First-principles data

Q: What does GGA-PBEsol give for the band of the wag of H bonded to B and Mo (2 modes per cell) at the reacting site after the step BH3 → BH2* + H* on bare Mo(110) (1.1 nm² cell) (remark: not checked against measurements; the product may have lower forms)?
A: The out-of-plane IR intensity per cell is 0.0 km/mol.

Task: estimate the r²SCAN + T-matrix and Boltzmann transport result for interstitial Si in β-gallium oxide (q = +4, without scattering by free carriers, defect density 1e20 cm^-3, b < c < a setting) (remark: this method missed its lab check on dopants that give free carriers; the defect's scattering is probably a little low; rough, as a distortion around the defect is nearly unstable).
Answer: κL along a at 300 K 7.51 W/(m K), b-axis lattice thermal conductivity κ_lat at 300 K 10.8 W/(m K) and lattice contribution to the thermal conductivity normal to both the a and b axes at 300 K 9.86 W/(m K)

Q: What does HSE06 on r²SCAN geometries give for decohesion between adjacent (110) planes in calcium oxide in Fm-3m (stepped fracture surface, lateral cell size 4.79 Å by 6.78 Å) (remark: not checked against measurements)?
A: The relaxed work of separation W_sep for the lowest-energy structure found with r2SCAN (both surfaces combined) is 2.32 J/m2.

Task: estimate the RPBE//rev-vdW-DF2 result for BH2 adsorbed on Rh(211) precovered with 1.7 acac per nm² (1.78 nm² cell, acac: acetylacetonate) (remark: the same calculation in rev-vdW-DF2 missed its lab check on clean surfaces; an adsorbed state may be short-lived; the clean surface's cell may differ in width).
Answer: ΔΔE_ads vs. clean surface (positive = weaker binding) 0.11 eV